DFT results

formula	case	functional	remark	complement of the specularity parameter, 1 - p (0 for specular scattering)	(ρ − ρ_bulk)·d per surface of a thick film [μΩ cm nm]	cross section for diffuse scattering per defect [Å²]	defect-induced increase in the resistivity-thickness product, scaled to a defect density of 1 nm⁻² [μΩ cm nm]
N adsorbed on L1_2-Al3Li(111) (one atom per surface cell)	surface area per cell: 111 Å²	PBEsol + Boltzmann transport	the same calculation in r2SCAN missed its lab check on pure metals	0.762	10.77	8.5	1.20